DFT results

At the DFT (PBEsol) level, the band of the O-H stretch of weakly hydrogen-bonded OH bonded to Si (one mode per cell) at the reacting site before the step O-SiH3* + H2O → O-SiH2(OH)* + H2 (earlier: SiH3(NiPr2) binds at O-H and loses NiPr2 as HNiPr2) on α-cristobalite SiO2(101) surface with 4.9 single silanol groups per nm² (simulation cell of 1.6 nm²) (remark: such values missed their lab check in r2SCAN+rVV10) shows a vibrational frequency in the harmonic approximation of 3564 cm^-1.